Simulation summary

At the r2SCAN level, an O atom (bonded to 2 Ga and 1 Zn; 3.52 Å from the defect) at interstitial H (charge -1; as H on metal; nearest metals Ga at 1.6 Å, Zn at 2.2 Å, Ga at 2.5 Å, Zn at 2.9 Å and Zn at 3.0 Å) in amorphous Ga-Zn mixed oxide with a molar Ga-to-Zn ratio of 1:1 (remark: not checked against measurements; a learned potential made the glass; usually not the lowest form at this charge; without the cell's charged background, about 0.2 eV higher per unit of positive charge; with the core hole its sign may differ) shows an initial-state O 1s binding-energy shift (relative to its element's mean in the defect-free film) of -0.63 eV and an initial-state O 1s binding-energy shift (relative to the same atom without the defect) of -0.23 eV.
At the rev-vdW-DF2 level, an ordered monolayer of the phosphonic acid C6H7O3P (R-PO(OH)2 → RPO3H* + H*, R = phenyl, H* on a surface anion) on bare tetragonal SrTiO3(001), TiO2-ended (remark: not checked against measurements; a small difference, which magnifies errors; at one density or more, not every molecule is bonded to the surface; at one density or more, protons moved, so the layer isn't quite the equation's product) shows a reaction energy per added molecule (on going from 3.30 to 4.95 per nm², negative if favourable) of -1.3 eV.
According to HISS, an O vacancy with added Se near the interface of amorphous SiO2 on amorphous InGaZnO4 (1.3 Å into the amorphous InGaZnO4 from interface 1) (remark: one site in one model; a lower structure may be missing; the passivant doesn't stay bonded at the defect; includes a wider rearrangement of the stack; an unsure charge correction; not checked against measurements) has a passivation reaction energy (negative if exothermic) exchanging atoms with trigonal Se (Fermi level at mid-gap of amorphous InGaZnO4) of -0.54 eV and a passivation reaction energy (negative if exothermic) from H2Se, releasing H2 (Fermi level at mid-gap of amorphous InGaZnO4) of -0.52 eV.
According to DD-PBE0, H_i defect in amorphous In-Al oxide, cation ratio In:Al = 2:1 (EF = E_CBM, μ = ½E(H2)) (remark: a learned potential made the glass; not checked against measurements; some of its traps are shallow in r2SCAN, and may ionise in a larger cell) has a standard deviation over sites of the formation energy (charge -1) of 0.44 eV.